{"formula": "Cu3Co2PtNi2", "sg": "Fmmm", "xc": "DFT-PBEsol", "net magnetic moment μ [Bohr magnetons per atom]": 0.6}